DFT results

- H-decorated C_O defect in the near-interface region of a-Al2O3 on bixbyite In2O3(001), d_int = 0.4 Å (in a-Al2O3, from interface #1): HSE06 (remark: one site in one model; a metastable level; this method missed its lab check) thermodynamic charge transition level ε(+1/0) above the valence-band maximum of bixbyite In2O3 2.26 eV, thermodynamic charge transition level ε(0/-1) above the valence-band maximum of bixbyite In2O3 2.19 eV
- amorphous In-Ga-Zn oxide (In:Ga:Zn = 1:3:6), Zn atom (bonded to 4 O at 1.91 to 2.06 Å), defect-free, quenched sample 8: LAK on r²SCAN geometries (remark: such values missed their lab check; a learned potential made the glass) ⁶⁷Zn NMR quadrupolar coupling parameter C_Q -22.2 MHz
- interstitial hydrogen near the interface of SiO2 with Si0.75Ge0.25(110) pseudomorphically strained to Si, 4.3 Å inside a-SiO2 from interface 1, Si coordination number 1 (q = +1) and 1 (q = -1): r2SCAN (remark: one site in one model; one charge is only metastable; its rebonding leaves an atom further out short of a bond; the same calculation in HSE06 missed its lab check) Et − Ev (+1/0), Si0.75Ge0.25 1.39 eV, Et − Ev (0/-1), Si0.75Ge0.25 -0.97 eV
- h-boron nitride, B_N-Al_B complex, at the measured lattice, charge +1, spin 1/2, about Cs symmetry, nucleus: B with 2 N at 1.40 to 1.46 Å and 1 B at 1.60 Å, 1.6 Å from the atom with the most spin, mean of 2 alike: PBEsol on HSE06 geometries isotropic ¹¹B hyperfine coupling constant -14.2 MHz, ¹¹B anisotropic hyperfine constant b (A∥ = a + 2b) 2.00 MHz, e²qQ/h for ¹¹B 3.65 MHz, atomic spin population (Voronoi partitioning) 0.035 electrons